| Compound | Space group | Functional | V/N [Å3/atom] |
|---|---|---|---|
| Co2RuSn | Fm-3m | rMS-RPBEl | 13.9 |
| NbGaN2 | P3m1 | MS-PBEl | 12.5 |
| Pb2CdSn2S5 | R-3m | HISS | 24.3 |
| TbGeBi | Cmcm | r2SCAN | 25.8 |